{"compound": "rhombohedral CoNaF6", "space_group": "R-3, #148", "system": "constrained to the NaIrF6 lattice", "method": "BLYP", "theoretical E_g [eV]": 0.00}
{"compound": "AuSn2", "space_group": "R-3m", "system": "+1.5% shear strain between [11-20] and [0001]", "method": "rVV10", "DOS within ~0.2 eV of E_F [states/eV per atom]": 0.505, "mean Fermi velocity ⟨v_F⟩ [10⁵ m/s]": 9.381}
{"compound": "trigonal Cd3MgS3Se", "space_group": "P3m1, #156", "method": "r2SCAN+D4", "theoretical direct gap E_g,dir [eV]": 1.537}
{"compound": "half-Heusler TiIrAs", "space_group": "F-43m", "system": "at 8 GPa", "method": "PET-OMAD-S (machine-learned potential)", "remark": "without LO-TO splitting", "highest-frequency Γ mode without LO–TO splitting [cm^-1]": 268}
{"compound": "tetragonal NiZr2As4", "space_group": "P-4m2, #115", "method": "PET-OMat-S (machine-learned potential)", "C44 [GPa]": 65.50, "Poisson's ratio ν_H in the Hill approximation": 0.310, "aggregate compressional wave velocity V_P [km/s]": 5.111, "isotropic aggregate V_S [km/s]": 2.681, "elastic Debye temperature θ_D [K]": 339.6}
{"compound": "monoclinic Pb3Sn3S2Se4", "space_group": "C2, #5", "system": "(010) in-plane biaxial strain of +0.5%", "method": "r2SCAN+SOC", "theoretical E_g [eV]": 0.00}
{"compound": "defect stannite ZnGa2Se4", "space_group": "I-42m", "method": "WC", "average volume per atom [Å3/atom]": 23.5}
{"compound": "triclinic Au4V3Nb5", "space_group": "P1, #1", "method": "HISS", "theoretical E_g [eV]": 0.00}
{"compound": "tetragonal Zn4Ag3Pd", "space_group": "P4/mmm, #123", "method": "HISS", "DOS within ~0.2 eV of E_F [states/eV per atom]": 0.233}
{"compound": "Y3PdZn2", "space_group": "P4/mmm", "method": "DFT-PBEsol", "remark": "without LO-TO splitting", "highest-frequency Γ mode without LO–TO splitting [cm^-1]": 175}
{"compound": "hexagonal TaNaO2", "space_group": "P63/mmc, #194", "method": "DFT (LDA)", "remark": "without LO-TO splitting", "highest-frequency Γ mode without LO–TO splitting [cm^-1]": 675}
{"compound": "Ti2S3Te", "space_group": "Pmn21", "method": "r2SCAN+rVV10", "remark": "without LO-TO splitting", "highest-frequency Γ mode without LO–TO splitting [cm^-1]": 382}
{"compound": "hexagonal SnGaV4C2", "space_group": "P-6m2, #187", "method": "HSE12", "DOS within ~0.2 eV of E_F [states/eV per atom]": 0.336, "Hill-averaged shear modulus G_H [GPa]": 109.1, "Young's modulus E in the Hill approximation [GPa]": 275.3, "C11 [GPa]": 310.2, "C12 [GPa]": 81.28, "C13 [GPa]": 165.9}
{"compound": "MnGaGe", "space_group": "P4/nmm", "method": "HSE12s", "theoretical E_g [eV]": 0.00}
{"compound": "cubic SnCuLa", "space_group": "F-43m, #216", "method": "PET-OMAD-S (machine-learned potential)", "average volume per atom [Å3/atom]": 24.5}
{"compound": "orthorhombic MoVS4", "space_group": "Amm2, #38", "method": "rVV10", "average volume per atom [Å3/atom]": 18.1}